Calculated properties

SiOCH, modeled as methylated amorphous SiO2 with 2.8 Si-CH3 and 1.4 OH per nm², tricarbonyl(1,3-cyclohexadiene)ruthenium adsorbed, slab cell with a surface area of 1.45 nm² / transition-state theory on rev-vdW-DF2//r2SCAN+rVV10 (remark: not checked against measurements; one patch of a glass that a learned potential made; the slab may have a lower form) / 150 °C rate constant for desorption as the intact molecule, as log10(k/s⁻¹): 12.5
carbon-doped oxide (SiCOH) with one CH3 per Si (amorphous Si22C22O33H66 model), one triplet O2 molecule, single-cell bottleneck, center-to-nearest-atom distance 1.83 Å in the pristine glass, closest approach 2.51 Å between O and H / r2SCAN+rVV10 (remark: not checked against measurements; the glass is a bond-switching model; the search can miss sites where the gas takes an electron or reacts; the top is approximate, as no saddle converged) / gas permeation barrier, taken as the maximum insertion energy along the easiest path through the glass with respect to the free gas: -0.01 eV / overall diffusion barrier along the optimal minimum-energy path (MEP) through the glass, referenced to the lowest-energy site: 0.23 eV / zero-point energy correction to the permeation barrier: 0.02 eV
a-In–Ga–Zn–O with cation ratio In:Ga:Zn = 1:1:4, O atom (neighbours Ga at 1.81 Å (which has 4 O), Ga at 1.87 Å (4 O), Zn at 1.99 Å (4 O); 3.89 Å from the defect) at interstitial H (charge -1; as H on metal; nearest metals Zn at 1.6 Å, Zn at 1.7 Å, Zn at 2.9 Å, Ga at 3.2 Å and In at 3.5 Å) / HSE06 ΔSCF on r2SCAN geometries (remark: not checked against measurements; a learned potential made the glass; usually not the lowest form at this charge; includes a lasting rearrangement of the glass; without the cell's charged background, about 0.2 eV higher per unit of positive charge) / EB(O 1s) − ⟨EB(O 1s, defect-free film)⟩: 0.86 eV
low-density non-crystalline InGaZnO4 (mass density 4.75 g/cm³), O atom (bonded to 2 In, 1 Ga and 1 Zn; 3.78 Å from the defect) at interstitial H (charge -1; as a hydroxyl; nearest metals Zn at 2.4 Å, Zn at 2.4 Å, Zn at 2.5 Å, Zn at 2.5 Å and Ga at 2.6 Å) / r²SCAN (remark: such values missed their lab check; a learned potential made the glass; it may ionize in a larger cell; metals trap two of the electrons, and in HSE06 such forms are almost never as stable as charge +1; the sign means little, as η is near 1) / ¹⁷O QCC (C_Q): 3.89 MHz / ηQ: 0.94
solid Sn(C6H12NS2)2(C4H9)2 (C6H12NS2 has SMILES CCCCN(C)C(=S)[S-], C4H9 has SMILES [CH2-]CCC), molecular solid, space group: C2/c, formula units per primitive cell: 2 / rev-vdW-DF2 (remark: this method missed its lab check on differences between like compounds) / zero-point energy change on sublimation: -3.8 kJ mol⁻¹
the reaction Ru(CH3C(CH)C(CH2)CH3)(CO)3* → Ru(CO)3* + CH3C(CH)C(CH2)CH3* on Ru(10-11) / harmonic transition-state theory on optB88-vdW//rev-vdW-DF2 (remark: the same calculation in rev-vdW-DF2 missed its lab check on barriers) / log10 of the forward rate constant in s⁻¹ at 200 °C: 9.0 / log10 of the forward rate constant in s⁻¹ at 300 °C: 9.5 / log10 of the forward rate constant in s⁻¹ at 400 °C: 9.8
GaN (gallium nitride), point defect H_i, μ_tot(q = 0) = 1 μB, μ_tot(q = -1) = 0 μB / HISS + one-dimensional multiphonon theory with HSE06 coupling (remark: one charge is never the lowest (negative U); other routes probably dominate; such values missed their lab check badly, and real capture can be far faster) / direct non-radiative multiphonon capture cross-section for holes at 300 K, defect initially in charge state -1: 1.7e-22 cm²
AlN(0001) with every outermost Al atom capped, 75% by NH2 and 25% by NH3, reaction Ru(C6H6)(chd) → Ru(C6H6)* + chd (Ru(C6H6)(chd) = (benzene)(1,3-cyclohexadiene)ruthenium), slab cell with a surface area of 1.00 nm² / r2SCAN+rVV10 (remark: this method missed its lab check on barriers; a lower path may exist; a spin crossing wasn't calculated; the path was followed in a higher electronic state; the polar slab has an unscreened field) / activation barrier from the adsorbed state: 2.64 eV / ΔETS (vs. separated reactants): 2.02 eV